Computed values

Task: estimate the r2SCAN on HSE06 geometries result for Sn_Hf–W_Hf in m-hafnia (charge +1, spin 1/2, about C1 symmetry, nucleus: Hf with 7 O at 2.03 to 2.24 Å, 3.29 Å from the atom with the most spin).
Answer: spin-up minus spin-down electron count in the atom's Voronoi cell 0.001 electrons

Q: What does HSE06 give for Au on Si's site next to Ga on Si's site in diamond cubic Si in Fd-3m (charge 0, spin 1, about C3v symmetry, nucleus: Si with 4 Si at 2.34 to 2.36 Å, 3.91 Å from the atom with the most spin, mean of 6 alike) (remark: the ground state is unsure)?
A: The spin-up minus spin-down electron count in the atom's Voronoi cell is 0.036 electrons, the s-projected spin magnetization within the atom's PAW sphere is 0.001 electrons, the Np↑ − Np↓ in the atom's PAW sphere is 0.010 electrons and the d-orbital spin population in the atom's PAW sphere is 0.004 electrons.

Q: What does PBEsol on HSE06 geometries give for F_O–F_O in ordered Hf₀.₅Zr₀.₅O₂ in Pc (polar orthorhombic phase, Hf and Zr in alternate (001) planes, charge -1, spin 1/2, on the O site with 1 Hf and 2 Zr at a mean 2.11 Å and the O site with 1 Hf and 2 Zr at a mean 2.11 Å, about C1 symmetry, nucleus: Zr with 5 O at 2.17 to 2.80 Å and 2 F at 2.20 to 2.32 Å, with the most spin) (remark: this charge is never the stable one)?
A: The spin-up minus spin-down electron count in the atom's Voronoi cell is 0.367 electrons.

Task: estimate the PBEsol on HSE06 geometries result for vanadium at the silicon position paired with the carbon self-interstitial in 4H-silicon carbide in P6₃mc (4H polytype, charge +2, spin 1/2, on the quasi-cubic site of Si, about Cs symmetry, nucleus: Si with 4 C at 1.86 to 1.92 Å, 3.55 Å from the atom with the most spin, mean of 2 alike).
Answer: spin-up minus spin-down electron count in the atom's Voronoi cell 0.032 electrons